## spinel MgIn2O4 [Fd-3m], O vacancy
the study of a defect (r²SCAN, against HSE06's band edges) results
mid-gap formation energy of an O vacancy at the oxygen-poor limit: 0.38 eV

## B₆CLi [Amm2], (010)-oriented surface
r²SCAN results
ionization potential: 4.0 eV

## Li3NbO4 [I-43m]
HSE06 results
net moment: 0.0 μB per atom

## KN₁₂NaSr₄Ta₂Ti₄ [P4/nmm]
r²SCAN results
volume: 15 Å³ per atom

## Ag₂GeSSe₂ [Cmc2₁]
HSE06 results
computed band gap: 1.1 eV

## Cs₁₂F₁₆HfSiTe₂ [Cmmm]
r²SCAN+rVV10 results
energy of formation: -3.0 eV per atom

## C₆Hf₂Mo₃Ti [P6₃/mcm], (101̄2)-oriented surface
r²SCAN results
work function: 4.0 eV

## Ca₃Nb₂S₇ [Cmc2₁]
r²SCAN+rVV10 results
shear modulus: 31 GPa
Young's modulus: 81 GPa

## Ta3Sn2C2 [P63/mmc]
r²SCAN results
density: 11.18 g/cm³
energy above competing phases: 148 meV/atom
cohesive energy: 6.88 eV/atom
states at Fermi level: 0.33 per eV per atom

## Bi4Fe8O19 [P2/m]
r²SCAN+U results
computed band gap: 0.4 eV

## Hf3GeN2 [P63/mmc]
r²SCAN+rVV10 results
bulk modulus: 212 GPa

## KO₆Rb₃Te₂ [P3̄]
r²SCAN+rVV10 results
density-of-states mass of the electrons: 2.03 mₑ
density-of-states mass of the holes: 2.55 mₑ
electrons' least distance to the next band, among the states near their edge: 0.69 eV
electron mass in the lightest direction: 1.14 mₑ
electron mass in the heaviest direction: 1.92 mₑ
distance from the electrons' edge to the other spin's: 0.00 eV

## double perovskite Cl₆Cs₂LiLu
r²SCAN results
density: 3.88 g/cm³
energy above competing phases: -18 meV/atom
cohesive energy: 3.95 eV/atom

## CsCl-type RhIn [Pm-3m], (110) surface
PBEsol results
surface energy: 1.2 J/m²

## CuIrSc₂ [Fm3̄m]
r²SCAN results
shear modulus: 48 GPa
Young's modulus: 129 GPa

## InHf4N3 [P63/mmc]
r²SCAN results
bulk modulus: 198 GPa

## Ho3Pt2 [C2/m]
r²SCAN results
volume: 24 Å³ per atom

## BaHf₄N₆ [P2/m], (001)-oriented surface
r²SCAN results
ionization potential: 1.2 eV

## NaNbTe₂ [P2₁/m]
r²SCAN+rVV10 results
volume: 25 Å³ per atom

## La₂MgNiO₆ [R3̄]
r²SCAN+U results
bulk modulus: 168 GPa

## BiCu₄Na₂O₈ [P2/c]
r²SCAN results
energy of formation: -1.0 eV per atom

## CaO₂Sr [R3̄m]
r²SCAN results
electronic permittivity by r2SCAN: 3.54

## Ru₂Sb₂Sr [I4/mmm], (001)-oriented surface
r²SCAN results
work function: 2.1 eV

## Y9C3O2NF6 [Cm]
r²SCAN results
net moment: 0.0 μB per atom

## O₄SeZn [Pnma]
r²SCAN+rVV10, averaged at 300 K results
mean hole mass: 2.88 mₑ

## O₂₀P₃V₅ [P4/n]
r²SCAN results
density: 3.40 g/cm³
energy above competing phases: 4 meV/atom
cohesive energy: 5.67 eV/atom

## Fe7Ge4 [Cmcm]
r²SCAN results
remark: the magnetic order is undecided
largest atomic moment: 2.80 μB
magnetisation: 1.03 T
size of the spin polarisation at Fermi level: 60 %
lead of parallel spins over the best other order: -1 meV per magnetic atom

## Li₈O₆Ta [P1̄]
r²SCAN results
volume: 9 Å³ per atom

## Cu₂PtZn [P4/mmm], (212)-oriented surface
r²SCAN+rVV10 results
work function: 4.7 eV

## S₃Sc₂ [Fddd]
r²SCAN results
density: 2.89 g/cm³
energy above competing phases: -126 meV/atom
cohesive energy: 5.58 eV/atom
measured: density = 2.91 g/cm³ (orthorhombic, 298 K), cohesive energy = 5.71 eV per atom (heats of formation)

## Cu₈Ge₃Ni [P6₃]
r²SCAN results
net moment: 0.0 μB per atom

## CaMg₂Sc₃ [P6̄m2]
r²SCAN+rVV10 results
energy of formation: 0.1 eV per atom